Computed values

crystal, space group, case, functional, remark, top optical phonon [cm-1], measured
Al3In3Se2S4, "P1, No. 1", -, PET-OMAD-S (machine-learned potential), without LO-TO splitting, 391, -
C3H20Cl2N2O5Pt, "P-1, No. 2", at 1.5 GPa, rVV10, without LO-TO splitting, 3605, -
Cd2SeTe, P-4m2, -, CHGNet 0.3.0+D3(BJ) (machine-learned potential), without LO-TO splitting, 131, -
HfC, Fm-3m, on the lattice of TiC, optB88-vdW, without LO-TO splitting, 618, -
CaLaN, "P4/nmm, No. 129", -, SevenNet-0 (machine-learned potential), doubtful: it relaxed to a cell whose proportions differ from the given one's by over 8%; without LO-TO splitting, 355, -
Co3PtPdNi7, Fmmm, -, PET-OMat-S (machine-learned potential), without LO-TO splitting, 276, -
Zr2Co2Cu, "C2/c, No. 15", -, DFT (PBEsol), without LO-TO splitting, 283, -
rock-salt thallium chloride, -, "+2% biaxial strain in the (110) plane, other dimensions held", DFT (PBEsol), without LO-TO splitting, 67, unstrained TlCl (Pm-3m): zone-centre TO phonon 63.71 cm⁻¹
Pd5AuBi4, "Immm, No. 71", -, MACE-MPA-0 (machine-learned potential), without LO-TO splitting, 165, -
La2OsRhSi4, Amm2, -, PET-OMAD-S (machine-learned potential), without LO-TO splitting, 397, -
WGeO4, P-421m, -, MACE-MPA-0 (machine-learned potential), without LO-TO splitting, 638, -
SrCd2As2, "P-3m1, No. 164", +1.6% uniaxial strain along [0001], DFT (PBEsol), without LO-TO splitting, 169, -
Mg3AuIn2, "P4/mmm, No. 123", -, MACE-MPA-0 (machine-learned potential), without LO-TO splitting, 218, -
Cr5Te6Se2, "C2/m, No. 12", -, MACE-MPA-0 (machine-learned potential), without LO-TO splitting, 246, -
MgHgCdS3, "P3m1, No. 156", on the lattice of MgHgZnS3, DFT (PBEsol), without LO-TO splitting, 390, -
Ti5In3, "Cmmm, No. 65", -, DFT (PBEsol), without LO-TO splitting, 265, -